{"formula": "V6C3N", "sg": "R3", "xc": "SCAN", "remark": "doubtful: it includes the strain energy of another functional's geometry", "E_form [eV/atom]": -0.72}
{"formula": "La₂CuO₄", "sg": "Cmce", "case": "under biaxial strain of +1.5% in the (001) plane", "xc": "SevenNet-l3i5 (machine-learned potential)", "energy difference ΔE with respect to the unstrained lattice [meV/atom]": 3.343, "mean in-plane stress σ∥ (positive = tensile) [GPa]": 2.528}
{"formula": "W2Fe6SiGe3", "sg": "I4mm", "case": "+2.4% biaxial strain in the (001) plane, other dimensions held", "xc": "r²SCAN", "average nearest-neighbor distance [Å]": 2.468, "minimum first-shell distance around Ge [Å]": 2.413, "d_max from Ge to its first coordination shell [Å]": 2.507}
{"formula": "Sr2CoB2O6", "sg": "C2/m", "case": "+3% biaxial strain in the (001) plane", "xc": "PBEsol", "cell volume per atom [A^3/atom]": 11.5}